Calculated properties

Calculations on a (11-20)-oriented surface of TiCoSi4 [R-3m] (3.6 Å thick film) with HSEsol (remark: doubtful: it includes the strain energy of another functional's geometry) yield a surface energy of 1.85 J/m2.
With r2SCAN, we obtain for a (010)-oriented surface of Rb2CuVS4 [Fddd] (9.9 Å thick film) a surface energy of 0.31 J/m2.
Calculations on a (101)-oriented surface of V3Mo2Ru [P4/mmm] (11.4 Å thick film) with r2SCAN yield a surface energy of 3.19 J/m2.
With HSE06, we obtain for a (110)-oriented surface of InGa2As3 [C2221] (11.0 Å thick film) a surface energy of 0.87 J/m2.
Calculations on a (100)-oriented surface of Na2MgSnSe4 [I-4] (6.9 Å thick film) with HSE06 (remark: doubtful: it includes the strain energy of another functional's geometry) yield a surface energy of 0.31 J/m2.
With r2SCAN, we obtain for the (110) surface of Ru4Ir4Ni [I4/mmm] (11.3 Å film) a surface energy of 3.45 J/m2.
With r2SCAN, we obtain for the (010) surface of HfTaNiSi2 [C2/m] (3.8 Å film) a surface energy of 2.45 J/m2.
Calculations on a (001)-oriented surface of GaAlCl4 [P21/c] (9.4 Å thick film) with PBEsol yield a surface energy of 0.03 J/m2.
With r2SCAN+SOC, we obtain for the (001) surface of Sc3SeS2 [Immm] (11.1 Å film) a surface energy of 1.25 J/m2.
With r2SCAN, we obtain for the (110) surface of CdZn2O3 [I4/mmm] (9.0 Å film) a surface energy of 0.59 J/m2.
With PBEsol, we obtain for a (110)-oriented surface of K3NbO2S2 [Fmm2] (13.7 Å thick film) a surface energy of 0.26 J/m2.
Calculations on a (001)-oriented surface of UPb2TeO8 [P21/c] (7.9 Å thick film) with HISS (remark: doubtful: it includes the strain energy of another functional's geometry) yield a surface energy of 0.59 J/m2.
With r2SCAN+SOC, we obtain for a (110)-oriented surface of Sc2Cu2Sn [Cmmm] (11.9 Å thick film) a surface energy of 1.56 J/m2.
Calculations on a (010)-oriented surface of Sc6Cu5Zn [Cmmm] (20.5 Å thick film) with HSE06 (remark: doubtful: it includes the strain energy of another functional's geometry) yield a surface energy of 1.36 J/m2.
With HSE06, we obtain for the (010) surface of Ga5P4Sb [Cm] (3.9 Å film) a surface energy of 0.55 J/m2.
With r2SCAN, we obtain for a (10-10)-oriented surface of RaSr2S3 [P-3m1] (11.3 Å thick film) a surface energy of 1.12 J/m2.
Calculations on a (010)-oriented surface of NiAgCu2Al6 [Cm] (4.1 Å thick film) with optPBE-vdW (remark: doubtful: it includes the strain energy of another functional's geometry) yield a surface energy of 1.09 J/m2.
With PET-OMAD-S (machine-learned potential), we obtain for the (110) surface of AuAg5 [P4/mmm] (4.1 Å film) a surface energy of 1.19 J/m2.
With PBEsol, we obtain for the (11-20) surface of Hf2VCN2 [P3m1] (4.7 Å film) a surface energy of 3.18 J/m2.
Calculations on a (010)-oriented surface of La3Pd3Ge [Imm2] (10.8 Å thick film) with SOGGA (remark: doubtful: it includes the strain energy of another functional's geometry) yield a surface energy of 1.19 J/m2.
Calculations on a (110)-oriented surface of AuCu4 [I4/mmm] (3.8 Å thick film) with r2SCAN yield a surface energy of 1.45 J/m2. In the lab, Cu0.8Au0.2 (alloy) shows a mean surface energy of 1.16 J/m² (1123 K).
Calculations on a (11-20)-oriented surface of MgPbSnSe3 [P3m1] (8.3 Å thick film) with HSE06 yield a surface energy of 0.19 J/m2.
Calculations on the (010) surface of CuIn3 [P21/m] (3.9 Å film) with PBEsol yield a surface energy of 0.90 J/m2.
With LDA, we obtain for a (001)-oriented surface of CdS [P42/mnm] (10.4 Å thick film) (remark: doubtful: it includes the strain energy of another functional's geometry) a surface energy of 0.54 J/m2.